Simulation summary

a-InGaZnO₄ (low density, 4.75 g/cc), O atom (bonded to 1 In and 2 Ga; 3.06 Å from the defect) at an O vacancy (charge 0; the missing O was bonded to 1 In and 2 Ga; nearest metals Ga at 1.5 Å, In at 1.9 Å, Ga at 2.7 Å, Zn at 3.2 Å and Zn at 3.3 Å) | LAK on r2SCAN geometries (remark: such values missed their lab check; a learned potential made the glass) | electric quadrupole coupling constant C_Q of the O-17 nucleus 3.92 MHz
amorphous indium gallium zinc oxide with an atomic ratio of In:Ga:Zn = 3:1:2, O atom (bonded to 2 In and 1 Ga; 3.10 Å from the defect) at an O vacancy (charge 0; the missing O was bonded to 2 In and 1 Ga; nearest metals Ga at 1.5 Å, In at 1.8 Å, In at 2.5 Å, Ga at 3.4 Å and Zn at 3.5 Å) | r²SCAN (remark: such values missed their lab check; a learned potential made the glass) | electric quadrupole coupling constant C_Q of the O-17 nucleus 5.03 MHz | electric field gradient asymmetry parameter 0.43
amorphous indium gallium zinc oxide with an atomic ratio of In:Ga:Zn = 1:1:4, O atom (bonded to 1 Ga and 2 Zn at 1.82 to 1.94 Å), quenched, defect-free, sample ID 3 | r2SCAN with semicore states (remark: such values missed their lab check; a learned potential made the glass) | electric quadrupole coupling constant C_Q of the O-17 nucleus 4.06 MHz
amorphous ternary oxide containing indium and gallium in a mole ratio of 3 to 1, O atom (bonded to 1 In and 2 Ga; 2.74 Å from the defect) at an O vacancy holding one H (charge -1; as H on metal; the missing O was bonded to 1 In and 2 Ga; nearest metals Ga at 1.8 Å, In at 2.0 Å, Ga at 2.7 Å, Ga at 3.0 Å and Ga at 3.5 Å) | HSE06 on r2SCAN geometries (remark: such values missed their lab check; a learned potential made the glass; it may ionize in a larger cell; metals trap two of the electrons, and in HSE06 such forms are almost never as stable as charge +1) | electric quadrupole coupling constant C_Q of the O-17 nucleus 6.09 MHz
amorphous indium gallium zinc oxide with an atomic ratio of In:Ga:Zn = 2:2:1, O atom (bonded to 2 In, 1 Ga and 1 Zn at 1.87 to 2.37 Å), quenched, defect-free, sample ID 8 | r²SCAN (remark: such values missed their lab check; a learned potential made the glass) | electric quadrupole coupling constant C_Q of the O-17 nucleus 1.43 MHz | electric field gradient asymmetry parameter 0.37
amorphous indium gallium zinc oxide with an atomic ratio of In:Ga:Zn = 1:3:6, O atom (bonded to 1 In and 3 Zn at 2.01 to 2.23 Å), quenched, defect-free, sample ID 2 | r²SCAN (remark: such values missed their lab check; a learned potential made the glass) | electric quadrupole coupling constant C_Q of the O-17 nucleus -2.63 MHz | electric field gradient asymmetry parameter 0.53
amorphous In-Zn oxide (In:Zn = 2:1), O atom (bonded to 3 In; 3.87 Å from the defect) at an O vacancy holding two H (charge 0; as two H on metals; the missing O was bonded to 4 In; nearest metals In at 2.1 Å, In at 2.2 Å, In at 2.7 Å, In at 3.0 Å and In at 3.5 Å) | r²SCAN (remark: such values missed their lab check; a learned potential made the glass; the structure isn't a minimum in HSE06) | electric quadrupole coupling constant C_Q of the O-17 nucleus 2.58 MHz | electric field gradient asymmetry parameter 0.63
amorphous In2O3, O atom (bonded to 4 In; 3.88 Å from the defect) (the lower in coupling of 2 such) at interstitial H (charge -1; as a hydroxyl; nearest metals In at 2.6 Å, In at 2.7 Å, In at 2.8 Å, In at 2.9 Å and In at 3.0 Å) | HSE06 on r2SCAN geometries (remark: such values missed their lab check; a learned potential made the glass; metals trap two of the electrons, and in HSE06 such forms are almost never as stable as charge +1; includes a lasting rearrangement of the glass) | electric quadrupole coupling constant C_Q of the O-17 nucleus -3.37 MHz
amorphous indium gallium zinc oxide with an atomic ratio of In:Ga:Zn = 5:1:3, O atom (bonded to 2 In and 1 Ga; 2.85 Å from the defect) at an O vacancy (charge +2; the missing O was bonded to 2 In and 1 Zn; nearest metals Zn at 2.2 Å, In at 2.3 Å, In at 2.7 Å, Zn at 3.2 Å and In at 3.3 Å) | HSE06 on r2SCAN geometries (remark: such values missed their lab check; a learned potential made the glass) | electric quadrupole coupling constant C_Q of the O-17 nucleus 5.23 MHz
amorphous indium gallium zinc oxide with an atomic ratio of In:Ga:Zn = 4:2:3, O atom (bonded to 2 In and 2 Ga; to 1 In and 2 Ga without the defect; 3.23 Å from the defect) at an O vacancy holding one H (charge -1; as H on metal; the missing O was bonded to 2 In and 1 Zn; nearest metals In at 1.7 Å, In at 2.1 Å, Zn at 2.1 Å, In at 3.4 Å and In at 3.5 Å) | r²SCAN (remark: such values missed their lab check; a learned potential made the glass; metals trap two of the electrons, and in HSE06 such forms are almost never as stable as charge +1; the sign means little, as η is near 1) | electric quadrupole coupling constant C_Q of the O-17 nucleus -2.91 MHz | electric field gradient asymmetry parameter 1
amorphous indium gallium zinc oxide with an atomic ratio of In:Ga:Zn = 3:2:1, O atom (bonded to 3 Ga; 3.18 Å from the defect) at interstitial H (charge +1; as a hydroxyl; nearest metals Ga at 2.4 Å, Zn at 2.5 Å, Ga at 3.1 Å, In at 3.2 Å and Zn at 3.7 Å) | HSE06 on r2SCAN geometries (remark: such values missed their lab check; a learned potential made the glass) | electric quadrupole coupling constant C_Q of the O-17 nucleus 4.41 MHz
amorphous Ga-Zn oxide (Ga:Zn = 1:1), O atom (bonded to 2 Ga and 1 Zn; 3.29 Å from the defect) at an O vacancy holding one H (charge -1; as H on metal; the missing O was bonded to 1 Ga and 3 Zn; nearest metals Ga at 1.5 Å, Zn at 1.7 Å, Zn at 1.8 Å, Zn at 2.0 Å and Ga at 3.3 Å) | LAK on r2SCAN geometries (remark: such values missed their lab check; a learned potential made the glass; metals trap two of the electrons, and in HSE06 such forms are almost never as stable as charge +1) | electric quadrupole coupling constant C_Q of the O-17 nucleus 5.06 MHz